Calculated properties

Q: What does PBEsol give for FeSi2Sn [Cmcm]?
A: The DOS near EF (about ±0.2 eV) is 0.448 states/eV per atom.

Experimentally, Fe1.5Ge (alloy, Ni2In type, P63/mmc) has a saturation moment per atom of 0.84 μB.
Task: estimate the r2SCAN result for Fe3Ge2 [R-3m] (spins 120° order).
Answer: magnetization M 0.0 μ_B/atom

Experimentally, Bi2O6Pb (P-31m) has a band gap of 1.92 eV (PbSb2O6 type).
Q: What does PBEsol give for Bi2O6Pb [P-31m]?
A: The calculated electronic band gap is 0.4 eV.

Q: What does PET-OMAD-S (machine-learned potential) give for B2 BrLi?
A: The total energy per atom referenced to the wurtzite (B4) structure is 253.4 meV per atom.